Simulation summary

r2SCAN+rVV10 with HSE06 band edges gives Fm-3m Au(100) on I4/mcm AgAuF4(101) (remark: this method failed a lab check: a barrier's change between two metals on one substrate) an electron barrier of 0.911 eV and a hole barrier of 1.39 eV.
r2SCAN+rVV10 with HSE06 band edges gives the Ir(111)/CdO(100) interface (remark: this method failed a lab check: a barrier's change between two metals on one substrate) an electron barrier of -0.839 eV and a hole barrier of 1.72 eV.
r2SCAN+rVV10 with HSE06 band edges gives the Hf5Si3(10-10)/ZnSnF6(01-12) interface (remark: this method failed a lab check: a barrier's change between two metals on one substrate) an electron barrier of 0.721 eV and a hole barrier of 5.60 eV.
r2SCAN+rVV10 with HSE06 band edges predicts that the single-layer MoTe2/Cu(100) interface (remark: this method failed a lab check: a barrier's change between two contacts, against spectra) has an electron barrier of 0.542 eV and a hole barrier of 0.834 eV.
r2SCAN with HSE06 band edges gives GaP(110) covered by Be (remark: this method failed a lab check: a barrier's change between two contacts on one III–V crystal; this method failed a lab check: a barrier's change between two nitrides or other such compounds on Si or Ge) an electron barrier of 0.908 eV and a hole barrier of 1.33 eV.
r2SCAN with HSE06 band edges predicts that AlSb(110) covered by Al (remark: this method failed a lab check: a barrier's change between two contacts on one III–V crystal; this method failed a lab check: a barrier's change between two nitrides or other such compounds on Si or Ge) has an electron barrier of 0.896 eV and a hole barrier of 0.675 eV.
r2SCAN+rVV10 with HSE06 band edges predicts that the Nb5Se4(100)/MgS(100) interface (remark: this method failed a lab check: a barrier's change between two metals on one substrate) has an electron barrier of 2.06 eV and a hole barrier of 1.78 eV.
r2SCAN+rVV10 with HSE06 band edges gives P63/mmc Os(0001) on P42/mnm TiO2(101) (remark: this method failed a lab check: a barrier's change between two metals on one substrate) an electron barrier of 1.00 eV and a hole barrier of 2.37 eV.
r2SCAN+rVV10 with HSE06 band edges gives Fm-3m Pt(110) on Ia-3 La2O3(110) (remark: this method failed a lab check: a barrier's change between two metals on one substrate) an electron barrier of 2.19 eV and a hole barrier of 2.72 eV.
r2SCAN+rVV10 with HSE06 band edges gives the Gd2BiO2(001)/LiF(100) interface (remark: this method failed a lab check: a barrier's change between two metals on one substrate; 4f levels left out) an electron barrier of 7.66 eV and a hole barrier of 4.19 eV.
r2SCAN+rVV10 with HSE06 band edges predicts that the TaSb2(001)/cubic CdS(110) interface (remark: this method failed a lab check: a barrier's change between two metals on one substrate) has an electron barrier of -0.0481 eV and a hole barrier of 2.16 eV.
r2SCAN+rVV10 with HSE06 band edges gives the Ag(100)/LaOBr(001) interface (remark: this method failed a lab check: a barrier's change between two metals on one substrate) an electron barrier of 1.08 eV and a hole barrier of 3.94 eV.
r2SCAN with HSE06 band edges predicts that ZnS(001) covered by Ti5Ge3 (remark: this method failed a lab check: a barrier's change between two contacts on one III–V crystal; this method failed a lab check: a barrier's change between two nitrides or other such compounds on Si or Ge) has an electron barrier of 1.52 eV and a hole barrier of 1.83 eV.
r2SCAN with HSE06 band edges predicts that Ge(110) covered by NbSi2 has an electron barrier of 0.701 eV and a hole barrier of -0.0480 eV.
r2SCAN+rVV10 with HSE06 band edges predicts that the Ag(110)/tetragonal GeO2(110) interface, lattice match 2 (remark: this method failed a lab check: a barrier's change between two metals on one substrate) has an electron barrier of 0.123 eV and a hole barrier of 3.63 eV.
r2SCAN+rVV10 with HSE06 band edges gives the single-layer GeS/HfN(100) interface (remark: the sheet didn't stay whole; this method failed a lab check: a barrier's change between two contacts, against spectra) an electron barrier of 0.607 eV and a hole barrier of 1.79 eV.
r2SCAN with HSE06 band edges predicts that SiGe(001) covered by Ho (remark: 4f levels left out) has an electron barrier of 0.290 eV and a hole barrier of 0.745 eV.
r2SCAN with HSE06 band edges gives InAs(110) covered by Au (remark: this method failed a lab check: a barrier's change between two contacts on one III–V crystal; this method failed a lab check: a barrier's change between two nitrides or other such compounds on Si or Ge) an electron barrier of -0.257 eV and a hole barrier of 0.506 eV. In experiments on Au on InAs, the Schottky barrier for holes is 0.47 eV (interface Fermi level above valence-band maximum).
r2SCAN+rVV10 with HSE06 band edges gives the IrO2(110)/Li2Te(110) interface (remark: this method failed a lab check: a barrier's change between two metals on one substrate) an electron barrier of 2.58 eV and a hole barrier of 0.345 eV.
r2SCAN+rVV10 with HSE06 band edges predicts that monolayer Sb2Te3 on Cd(0001) (remark: this method failed a lab check: a barrier's change between two contacts, against spectra) has an electron barrier of -0.308 eV and a hole barrier of 1.04 eV.
r2SCAN+rVV10 with HSE06 band edges gives the bcc W(110)/MgS(100) interface (remark: this method failed a lab check: a barrier's change between two metals on one substrate) an electron barrier of 0.541 eV and a hole barrier of 3.29 eV.
r2SCAN with HSE06 band edges predicts that GaP(001) covered by Os (remark: this method failed a lab check: a barrier's change between two contacts on one III–V crystal; this method failed a lab check: a barrier's change between two nitrides or other such compounds on Si or Ge) has an electron barrier of 0.994 eV and a hole barrier of 1.24 eV.
r2SCAN+rVV10 with HSE06 band edges gives the NbC(100)/cubic GaN(100) interface (remark: this method failed a lab check: a barrier's change between two metals on one substrate) an electron barrier of 1.70 eV and a hole barrier of 1.31 eV.
r2SCAN+rVV10 with HSE06 band edges gives the TiSi(110)/cubic C(110) interface, lattice match 3 (remark: this method failed a lab check: a barrier's change between two metals on one substrate) an electron barrier of 3.99 eV and a hole barrier of 1.32 eV.
r2SCAN with HSE06 band edges predicts that SiGe(110) covered by LaSi has an electron barrier of 0.537 eV and a hole barrier of 0.497 eV.
r2SCAN+rVV10 with HSE06 band edges predicts that monolayer PtS2 on RuO2(110) (remark: this method failed a lab check: a barrier's change between two contacts, against spectra) has an electron barrier of 1.32 eV and a hole barrier of 1.33 eV.
r2SCAN with HSE06 band edges predicts that Ge(110) covered by In has an electron barrier of 0.702 eV and a hole barrier of -0.0498 eV. In experiments on In on Ge, the Schottky barrier for electrons is 0.64 eV (300 K).
r2SCAN+rVV10 with HSE06 band edges predicts that the RuO2(100)/AlSb(110) interface (remark: this method failed a lab check: a barrier's change between two metals on one substrate) has an electron barrier of 0.972 eV and a hole barrier of 0.582 eV.
r2SCAN+rVV10 with HSE06 band edges predicts that the WN(0001)/Na2Te(111) interface, lattice match 2 (remark: this method failed a lab check: a barrier's change between two metals on one substrate) has an electron barrier of 0.0386 eV and a hole barrier of 2.68 eV.
r2SCAN+rVV10 with HSE06 band edges gives the YB6(111)/BaZrO3(100) interface (remark: this method failed a lab check: a barrier's change between two metals on one substrate) an electron barrier of 1.10 eV and a hole barrier of 3.58 eV.
r2SCAN with HSE06 band edges gives BP(110) covered by Ti (remark: this method failed a lab check: a barrier's change between two contacts on one III–V crystal; this method failed a lab check: a barrier's change between two nitrides or other such compounds on Si or Ge) an electron barrier of 0.889 eV and a hole barrier of 1.06 eV.
r2SCAN+rVV10 with HSE06 band edges predicts that the tetragonal MoO2(100)/CaS(100) interface (remark: this method failed a lab check: a barrier's change between two metals on one substrate) has an electron barrier of 2.54 eV and a hole barrier of 0.856 eV.